Computed values

compound	system	functional	remark	In 1s binding energy shift in the initial-state approximation, relative to the In mean in the pristine film [eV]	defect-induced initial-state shift in the In 1s binding energy of the same atom [eV]
InGaZnO4 in a low-density amorphous state at 4.75 g/cm³	In atom (bonded to 5 O; to 4 O without the defect; 2.65 Å from the defect) at interstitial H (charge -1; as a hydroxyl; nearest metals Zn at 2.4 Å, In at 2.7 Å, In at 2.8 Å, Zn at 2.9 Å and In at 2.9 Å)	r2SCAN meta-GGA	not checked against measurements; a learned potential made the glass; metals trap two of the electrons, and in HSE06 such forms are almost never as stable as charge +1; includes a lasting rearrangement of the glass; without the cell's charged background, about 0.2 eV higher per unit of positive charge; with the core hole its sign may differ	0.00	-0.22